Simulation summary

Task: estimate the r2SCAN result for one extra Cd atom in TaSi2 [No. 180] (having replaced one Si by kick-out, that Si pushed off its site).
Answer: Cd magnetic moment 0 μB, Ω_rel 26.3 Å3, minimum Cd-Si distance 2.52 Å and minimum Cd-Ta distance 2.72 Å

Task: estimate the r2SCAN result for Cd diffusion by exchange with a vacancy in Ti [No. 194] (Ti-site substitutional–vacancy pair, vacancy also on the Ti site) (remark: a structure wasn't relaxed in its final electronic state).
Answer: m_Cd at the TS 0.02 μB, relaxation volume ΔV_rel at the transition state -3.0 Å3 and shortest Cd–Ti separation in the transition-state geometry 2.69 Å